DFT results

Within r2SCAN meta-GGA, hexagonal tantalum disilicide (absolute temperature 300 K) is found to have a cubic anharmonic force as a percentage of the harmonic force at classical thermal displacements of 13, a four-phonon share of heat-carrying phonon scattering in per cent of 2 and a coherences' conductivity κ$_{C}$ as a percentage of total lattice thermal conductivity of 1.

cubic In$_{3}$GaSb$_{4}$ in P$\bar{4}$3m, #215 was studied in r2SCAN+rVV10 (remark: without LO-TO splitting), where its maximum zone-center phonon frequency (no LO-TO splitting) equals 198 cm-1.

Within r2SCAN+SOC, conduction-band electrons in monoclinic BaIn$_{2}$O$_{4}$ in P2$_{1}$/m, #11 is found to have a Seebeck coefficient S at T = 600 K and doping concentration 1e+18 cm⁻³ of -446 μV K⁻¹, a Seebeck coefficient S at T = 600 K and doping concentration 1e+19 cm⁻³ of -253 μV K⁻¹ and a Seebeck coefficient S at T = 600 K and doping concentration 1e+20 cm⁻³ of -93 μV K⁻¹.

Ca2MgSn3Te6 in C2/m was studied in r2SCAN+rVV10, where its rms displacement of Ca along the a axis at 298 K equals 0.116 Å, its rms vibrational amplitude of Ca in the b direction at 298 K equals 0.108 Å, its Ca c-axis RMS displacement at 298 K equals 0.110 Å, its rms displacement of Mg along the a axis at 298 K equals 0.132 Å, its rms vibrational amplitude of Mg in the b direction at 298 K equals 0.156 Å and its Mg c-axis RMS displacement at 298 K equals 0.161 Å.